compound, case, theory, remark, d(O–N) [Å], wavenumber of the highest harmonic normal mode of the defect in a frozen host [1/cm], Bader charge q_Bader of that O [e], Bader charge q_Bader of that N [e]
N_O in amorphous In-Ga-Zn-O (In:Ga:Zn = 5:1:6), "charge +1, as N bonded to an O, with O bonded to Zn at 1.98 Å, Zn at 2.03 Å, In at 2.47 Å, and N bonded to Zn at 1.92 Å, Zn at 1.98 Å, In at 2.22 Å", r2SCAN, a learned potential made the glass, 1.530, 735, -0.87, -0.86
substitutional nitrogen impurity (N_O) in an amorphous oxide of In and Ga in the atomic ratio 1:1, "charge +1, as N bonded to an O, with O bonded to Ga at 1.96 Å, In at 2.14 Å, and N bonded to In at 2.16 Å, In at 2.19 Å, In at 2.22 Å", r2SCAN, a learned potential made the glass, 1.487, 826, -0.88, -0.84
nitrogen substituting for oxygen in amorphous InGaZnO4 with a low density of 4.75 g/cm³, "charge +1, as N bonded to an O, with O bonded to Ga at 1.92 Å, In at 2.39 Å, and N bonded to Ga at 1.98 Å, Zn at 2.05 Å, In at 2.14 Å", r2SCAN, a learned potential made the glass, 1.553, 715, -0.92, -0.89
substitutional nitrogen impurity (N_O) in an amorphous oxide of Ga and Zn in the atomic ratio 5:1, "charge +1, as N bonded to an O, with O bonded to Ga at 1.93 Å, Ga at 1.95 Å, and N bonded to Ga at 1.92 Å, Zn at 2.01 Å, Ga at 2.15 Å", r2SCAN, a learned potential made the glass, 1.507, 829, -0.91, -0.89
N on O's site in amorphous In-Ga-Zn oxide (In:Ga:Zn = 1:2:1), "charge +1, as N bonded to an O, with O bonded to In at 2.08 Å, Ga at 2.34 Å, and N bonded to Ga at 1.93 Å, Zn at 1.98 Å, Zn at 1.99 Å", r2SCAN, a learned potential made the glass, 1.513, 812, -0.88, -0.90
substitutional nitrogen impurity (N_O) in an amorphous oxide of In and Ga in the atomic ratio 3:1, "charge +1, as N bonded to an O, with O bonded to In at 2.18 Å, In at 2.58 Å, and N bonded to In at 2.11 Å, In at 2.16 Å, In at 2.23 Å", r2SCAN, a learned potential made the glass, 1.496, 798, -0.88, -0.85
N on O's site in amorphous In-Ga oxide (In:Ga = 2:1), "charge +1, as N bonded to an O, with O bonded to Ga at 1.91 Å, In at 2.30 Å, In at 2.49 Å, and N bonded to In at 2.15 Å, In at 2.19 Å, In at 2.24 Å", r2SCAN, a learned potential made the glass, 1.500, 783, -0.91, -0.84
N on O's site in amorphous Ga2O3, "charge +1, as N bonded to an O, with O bonded to Ga at 1.88 Å, Ga at 2.11 Å, and N bonded to Ga at 1.96 Å, Ga at 1.98 Å, Ga at 2.05 Å", r2SCAN, a learned potential made the glass, 1.505, 840, -0.89, -0.95
N on O's site in amorphous In-Ga-Zn oxide (In:Ga:Zn = 2:1:1), "charge +1, as N bonded to an O, with O bonded to In at 2.15 Å, In at 2.18 Å, and N bonded to Ga at 1.91 Å, Ga at 1.91 Å, In at 2.16 Å", r2SCAN, a learned potential made the glass, 1.500, 829, -0.90, -0.92
N on O's site in amorphous In-Zn oxide (In:Zn = 1:2), "charge +1, as N bonded to an O, with O bonded to Zn at 2.05 Å, Zn at 2.05 Å, In at 2.16 Å, and N bonded to Zn at 1.95 Å, Zn at 2.00 Å, In at 2.26 Å", r2SCAN, a learned potential made the glass, 1.548, 705, -0.92, -0.86
N_O in amorphous In-Ga-Zn-O (In:Ga:Zn = 1:1:2), "charge +1, as N bonded to an O, with O bonded to Zn at 1.91 Å, In at 2.31 Å, and N bonded to Ga at 1.90 Å, Zn at 2.00 Å, Zn at 2.10 Å", r2SCAN, a learned potential made the glass; the holes would rather be in the valence band, 1.521, 781, -0.86, -0.91
N_O in amorphous In-Ga-Zn-O (In:Ga:Zn = 1:3:2), "charge +1, as N bonded to an O, with O bonded to Zn at 1.90 Å, In at 2.28 Å, and N bonded to Ga at 1.91 Å, In at 2.11 Å, In at 2.35 Å", r2SCAN, a learned potential made the glass, 1.528, 747, -0.89, -0.89
N on O's site in amorphous In-Ga-Zn oxide (In:Ga:Zn = 2:2:1), "charge +1, as N bonded to an O, with O bonded to Ga at 1.94 Å, Zn at 2.01 Å, and N bonded to Zn at 2.08 Å, In at 2.13 Å, In at 2.13 Å", r2SCAN, a learned potential made the glass, 1.531, 759, -0.92, -0.87
N_O in amorphous In-Ga-Zn-O (In:Ga:Zn = 1:1:4), "charge +1, as N bonded to an O, with O bonded to Ga at 1.87 Å, and N bonded to Ga at 1.85 Å, Zn at 1.92 Å, Zn at 2.00 Å", r2SCAN, a learned potential made the glass, 1.543, 770, -0.88, -0.93